First-principles data

Formula & Symmetry & System & Method & Remark & Result & experimental value \\
\hline
DyFe2B6 & #71 & double counting: fixed, bands: r2scan, kelvin: 600, wavelength: 5000 & r²SCAN+DMFT at 600 K with a fixed double counting & 4f levels left out & PM-phase bandgap E_g in the DMFT calculation of optical spectra 0.0 eV; R(5000 nm) from DMFT 79 %; α_DMFT(λ = 5000 nm) 21.3 per μm; optical spectral weight ratio SW_DMFT/SW_band (0.5 eV cutoff) 91 %; DMFT solar absorptance of a flat surface 46 %; DMFT-calculated visible light transmission (VLT) through a 10 nm metal layer 32 % & - \\
MgSb2 & #98 & - & r²SCAN+rVV10 & - & mean atomic volume 31 Å3/atom & - \\
NaSbSe2 & #166 & - & r²SCAN & - & calculated density 4.86 g/cm³; energy relative to competing phases 33 meV per atom; cohesive energy per atom 2.89 eV/atom & NaSbSe2 (β, NaCl type, high-temperature modification, Fm-3m): density = 4.73 g/cm³ (X-ray density) \\
Cs3In13As10 & #160 & - & r²SCAN+rVV10 & - & E_f -0.4 eV/atom & - \\
La8Pt3Te5 & #166 & - & r²SCAN & - & mean atomic volume 32 Å3/atom & - \\
CuAl4As2 & #166 & - & r²SCAN & - & E_f -0.3 eV/atom & - \\
pyrite-type NiSe2 & #205 & - & r²SCAN & - & modulus of rigidity 55 GPa; Young's modulus 133 GPa & - \\
orthorhombic GeS & #62 & - & Boltzmann transport at a constant relaxation time (r²SCAN's bands fitted to HSE06's, with spin-orbit coupling) & - & maximum n-type power factor at 600 K (τ = 10 fs) 60.4 μW/(cm K²); maximum n-type power factor along the best axis at 600 K (τ = 10 fs) 89.0 μW/(cm K²); peak thermoelectric power factor (PF) for holes at 600 K with a constant relaxation time of 10 fs 38.8 μW/(cm K²); best-axis power factor S²σ at optimal hole doping at 600 K for a relaxation time of 10 fs 54.2 μW/(cm K²); conductivity mass for n-type doping of 10²¹ cm⁻³ at 600 K 0.48 m_e; n-type Seebeck coefficient S (CRTA, n = 10²¹ cm⁻³, T = 600 K) -93 uV/K & - \\
MgBeGeSiN4 & #7 & (110) surface & r²SCAN & may be polar & γ_surf 2.1 J m⁻² & - \\
Li2CuSb & #194 & (0001) surface & r²SCAN & - & γ_surf 0.3 J m⁻² & - \\
TbAlB4 & #65 & - & r²SCAN, from the Fermi surface & - & average plasma frequency ω_p 4.18 eV & - \\
LiDy2Si2 & #127 & - & GGA-PBEsol & - & calculated density 6.25 g/cm³; electronic density of states at the Fermi level N(E_F) 0.57 per eV per atom & - \\
monoclinic ScOF & P21/c & temperature: 300 & r²SCAN & - & κ_ph ∥ c (300 K, BTE, r2SCAN) 9.18 W m⁻¹ K⁻¹ & - \\
CuBe & Pm-3m & - & r²SCAN & - & calculated density 6.31 g/cm³; energy relative to competing phases -2 meV per atom; cohesive energy per atom 3.96 eV/atom; electronic density of states at the Fermi level N(E_F) 0.23 per eV per atom & - \\
InZr2Se4 & #10 & - & r²SCAN+rVV10 & - & modulus of rigidity 20 GPa; Young's modulus 51 GPa & - \\
Cu3Ta2O8 & #2 & temperature: 300 & Boltzmann equation in PET-OMat, on a structure that the potential relaxed and DFT didn't & - & MLIP-BTE average phonon linewidth normalized by frequency at 300 K 2.58 %; wave-like tunneling fraction of κ_L at 300 K from the Boltzmann transport equation with a machine learning potential 6.42 %; relative contribution of four-phonon processes to the scattering of heat-carrying modes at 300 K, from the Boltzmann transport equation with a machine-learned potential 7.4 %; mean free path above which phonons carry half of the heat at 300 K (Boltzmann transport, machine-learned potential) 34.9 nm & - \\
Cs2TeSeS & #9 & - & r²SCAN+rVV10 & - & mean atomic volume 37 Å3/atom & - \\
kesterite Cu2MgSnSe4 & - & - & r²SCAN & - & r2SCAN-BTE phonon thermal conductivity at 300 K, maximised over all directions 4.71 W m⁻¹ K⁻¹ & - \\
KPt2S3 & #166 & (0001) surface & r²SCAN+rVV10 & - & γ_surf 0.3 J m⁻² & - \\
HgZnTe2 & Pna21 & - & r²SCAN+rVV10 & - & calculated smallest direct band-gap energy E_g,dir 0.64 eV & - \\
MgAlTi6N8 & #225 & - & r²SCAN & - & mean atomic volume 9 Å3/atom & - \\
CaIn4Se7 & #5 & - & r²SCAN & - & mean atomic volume 31 Å3/atom & - \\
TlCuCd2Sb2Se2S4 & #121 & temperature: 300 & Boltzmann equation in the hybrid HSE06 & - & κ_ph anisotropy ratio (max/min, 300 K, HSE06-BTE) 1.01; average frequency-normalised phonon broadening at 300 K at the HSE06 level 6.0 %; relative coherence contribution to the lattice thermal conductivity at 300 K (HSE06) 49 % & - \\
HfZrB4 & P6/mmm & (10-13) surface & r²SCAN & - & γ_surf 3.4 J m⁻² & - \\
SnSeS & #160 & (11-20) surface & r²SCAN+rVV10 & - & γ_surf 0.6 J m⁻² & - \\
Zr2FeNiSb2 & I-42d & temperature: 600, doping: 21 & r²SCAN's bands with HSE06's correction to the gap (with spin-orbit coupling) & - & calculated E_g with SOC (negative values indicate band overlap) 0.94 eV & - \\
Zr3GeO8 & #121 & - & r²SCAN & without LO-TO splitting & ω_max(Γ) 763 cm^-1 & - \\
Be2PN3 & #44 & - & HSE06 & - & mean atomic volume 8 Å3/atom & - \\
SiB2O5 & #20 & - & HSE06 & - & calculated band gap E_g 7.6 eV & - \\
Cd2ZnO3 & #36 & - & HSE06+D3 & - & mean atomic volume 14 Å3/atom & - \\
Cs4Zn5BeTe8 & #23 & - & r²SCAN & - & total magnetic moment per atom 0.0 μB per atom & - \\
Ba3Cu2Sn2Se8 & I-42d & - & HSE06 & - & mean atomic volume 30 Å3/atom & - \\